PBEsol+DMFT predicts that Ni3 Si4 Ti1 (space group Pmc21) has a largest lasting magnetic moment of any d shell in the paramagnetic regime of 0.141 μB and a max. d-shell μ_inst of 1.607 μB.
PBEsol+DMFT predicts that NbSnS2Se2 (space group C2/m) has a largest lasting magnetic moment of any d shell in the paramagnetic regime of 0.213 μB, a max. d-shell μ_inst of 1.712 μB and an effective mass enhancement of 1.159.
PBEsol+DMFT predicts that Fe2 Mn1 Ni2 Pd1(110) surface (space group P4mm) (film thickness 3.7 Å) has a largest lasting magnetic moment of any d shell in the paramagnetic regime of 3.992 μB and a max. d-shell μ_inst of 4.065 μB.
PBEsol+DMFT predicts that In3 Ni7 (space group C2/m) has a largest lasting magnetic moment of any d shell in the paramagnetic regime of 0.200 μB, a max. d-shell μ_inst of 1.002 μB and an effective mass enhancement of 1.671.
PBEsol+DMFT gives B20 NiSi (space group P213) a largest lasting magnetic moment of any d shell in the paramagnetic regime of 0.026 μB and a max. d-shell μ_inst of 0.963 μB.
PBEsol+DMFT predicts that orthorhombic LuFeO3(100) surface (film thickness 5.5 Å) has a largest lasting magnetic moment of any d shell in the paramagnetic regime of 4.645 μB and a max. d-shell μ_inst of 4.678 μB.
PBEsol+DMFT gives Al2 Mn1 O8 W1 (space group Cmmm) a largest lasting magnetic moment of any d shell in the paramagnetic regime of 2.952 μB and a max. d-shell μ_inst of 3.152 μB.
PBEsol+DMFT gives Cr1 La1 S3 (space group Pnma) a largest lasting magnetic moment of any d shell in the paramagnetic regime of 3.116 μB and a max. d-shell μ_inst of 3.329 μB.
PBEsol+DMFT predicts that neutral Cr_N (site 1 of 2) in Cr1 N2 W1 (space group Cm) (cell size N_atoms = 32) has a largest lasting magnetic moment of any d shell in the paramagnetic regime of 1.708 μB and a max. d-shell μ_inst of 2.431 μB.
PBEsol+DMFT predicts that Nb1 Ni1 O4 (space group I41md) has a largest lasting magnetic moment of any d shell in the paramagnetic regime of 0.896 μB and a max. d-shell μ_inst of 1.374 μB.
PBEsol+DMFT predicts that FeCo3Ni3 (space group R3m) has a largest lasting magnetic moment of any d shell in the paramagnetic regime of 1.546 μB, a max. d-shell μ_inst of 2.272 μB and an effective mass enhancement of 2.381.
PBEsol+DMFT gives Rh3 Ru4 Ti1 (space group Pmm2) a largest lasting magnetic moment of any d shell in the paramagnetic regime of 0.112 μB, a max. d-shell μ_inst of 1.599 μB and an effective mass enhancement of 1.189.